Simulation summary

InGaZnO4 (amorphous, low density, 5.53 g/cm³), Ga atom (neighbours O at 1.84, 1.89, 2.03 and 2.09 Å; H at 1.62 Å; nearest metal Zn at 2.80 Å; 1.62 Å from the defect) at interstitial H (charge -1; as H on metal; nearest metals Ga at 1.6 Å, Zn at 2.0 Å, Ga at 2.6 Å, Zn at 3.1 Å and In at 3.2 Å) by LAK on r²SCAN geometries (remark: such values missed their lab check; a learned potential made the glass; usually not the lowest form at this charge) → ⁷¹Ga NMR quadrupolar coupling parameter C_Q 22.1 MHz, EFG asymmetry parameter η 0.87